[r2SCAN+rVV10] SiOCH, modeled as methylated amorphous SiO₂ with 2.8 Si-CH₃ and 1.4 OH per nm², p-toluidine adsorbed, 1.45 nm² periodic slab model (remark: not checked against measurements; one patch of a glass that a learned potential made; the slab may have a lower form): molecular adsorption energy (negative if bound) = -1.03 eV